Ge(001)-(2×1):Cl surface (termination intact outside the sites involved), band of the Ge-H stretch of GeH bonded to three Ge (one mode per cell) at the reacting site after the step SiH4(g) → SiH3* + H* (at the two atoms of one dimer (bare Ge and bare Ge)), simulation cell of 2.6 nm² by rev-vdW-DF2 (remark: the product may have lower forms) → mean length of the stretching bonds 1.550 Å
α-cristobalite SiO2(101) with 4.9 single silanols per nm², band of the Si-O stretch of OH bonded to Si and Zr (one mode per cell) at the reacting site before the step Zr-O-H* + Hf(NMe2)4 → Zr-O-Hf(NMe2)3* + HNMe2 (earlier: ZrCl4 binds at O-H and loses Cl as HCl, then H2O replaces the grafted group's Cl with OH, releasing HCl (three times)), 1.6 nm² cell by r2SCAN+rVV10 → mean length of the stretching bonds 1.665 Å, Cartesian force constant between the bond's two atoms (along the bond) 20.4 eV/Å²
aminated monoclinic HfO2(001), with 3.8 bridging NH2 and 3.8 bridging OH per nm², band of the symmetric Hf-N stretch of NH bonded to two Hf and Mo (mixed with the antisymmetric Hf-O stretch of O bonded to two Hf and Mo; one mode per cell) at the reacting site after the step N-H* + MoO2Cl2 → N-MoO2Cl* + HCl, 1.1 nm² cell by rev-vdW-DF2 (remark: the product may have lower forms) → mean length of the stretching bonds 2.208 Å
a-Si3N4 surface model with NH2 and NH terminations (areal densities of 4.3 and 4.3 nm⁻², respectively), band of the symmetric N-H stretch of weakly hydrogen-bonded NH2 bonded to Si (one mode per cell) at the reacting site before the step N-H* + HfCl4 → N-HfCl3* + HCl, simulation cell of 1.2 nm² by PBEsol (remark: one small patch, and a learned potential made the glass) → mean length of the stretching bonds 1.030 Å
amorphous InGaZnO4 slab bearing 6.9 OH per square nanometer of surface, band of the Ga-O stretch of O bonded to Ga and Si (one mode per cell) at the reacting site after the step O-SiH3* + H2O → O-SiH2(OH)* + H2 (earlier: SiH3(NiPr2) binds at O-H and loses NiPr2 as HNiPr2), simulation cell of 1.2 nm² by r2SCAN+rVV10 (remark: one small patch, and a learned potential made the glass; the product may have lower forms) → mean length of the stretching bonds 1.797 Å, Cartesian force constant between the bond's two atoms (along the bond) 17.3 eV/Å², share of the named motion in the band 64 %
Si(100)-2×1 saturated with one NH2 and one H per dimer (NH2 groups aligned on one side of the row), band of the antisymmetric N-H stretch of NH2 bonded to Hf and Si (one mode per cell) at the reacting site after the step N-H* + Hf(NEtMe)4 → N-Hf(NEtMe)3* + HNEtMe, simulation cell of 1.2 nm² by PBEsol (remark: the product may have lower forms) → mean length of the stretching bonds 1.031 Å
Mo(110) with no preadsorbed species, band of the Si-H stretch of SiH bonded to three Mo (2 modes per cell) at the reacting site after the step Si2H6 → SiH3* + SiH3*, simulation cell of 1.1 nm² by rev-vdW-DF2 (remark: the product may have lower forms) → mean length of the stretching bonds 1.497 Å
Ru(0001), with a quarter layer of O in hcp hollows (2×2), band of the antisymmetric C-H stretch of CH3 bonded to In (4 modes per cell) at the reacting site after the step InMe3 → InMe2* + Me*, simulation cell of 1.0 nm² by PBEsol (remark: another conformer than in r2SCAN+rVV10; the product may have lower forms) → mean length of the stretching bonds 1.102 Å